At the PBEsol level, the (010) surface of TiTaNbMo6 in Fmm2 (13.3 Å film) shows a density of states within about 0.2 eV of the Fermi level of 0.821 states/eV per atom.
According to r²SCAN+D4, Bi₂Sr₄Rb₂O₉F in Pmmm (middle pair) (remark: doubtful: the cell's symmetry or starting geometry may have kept it from a lower structure) has a theoretical gap between filled and empty levels of 0.000 eV.
At the HSE06 level, CaMgY2 in P4mm shows a density of states within about 0.4 eV of the Fermi level of 1.144 states/eV per atom.
At the LDA level, Sn₃Au₅In₆Ag in P1 shows a density of states within about 0.4 eV of the Fermi level of 0.340 states/eV per atom.
At the TPSS level, Ag substituting for Pt in Al₃Pd₃PtSi in R3 (1/4 substitution) shows a density of states within about 0.4 eV of the Fermi level of 0.270 states/eV per atom.
At the r2SCAN level, Ni₂TaHf₃ in Fmm2 shows a formation energy of -0.29 eV/atom.
According to PBEsol, stannite Zn2CuGaSe4 in I-42m has a volume of 22.0 Å³/atom.
At the r2SCAN level, Co₄Hf₃Si₄ in Immm shows a density of states within about 0.4 eV of the Fermi level of 0.602 states/eV per atom.
At the MACE-MPA-0 (machine-learned potential) level, P substituting for Te (next to 3 Pd) in PdHfTe₄ in P3̄m1 (1/16 substitution) (remark: doubtful: it includes the strain energy of another functional's geometry) shows a substitution energy of 0.78 eV.
At the PET-OMat-S (machine-learned potential) level, La substituting for Sc in SnTiSc₂N in P4/mmm (1/12 substitution) shows a substitution energy of 1.27 eV.
According to r2SCAN, GaFe₅ in Cmmm has a volume of 12.1 Å³/atom.
According to r2SCAN, CmCd3O4 in Pm-3m has a formation energy of -1.73 eV/atom.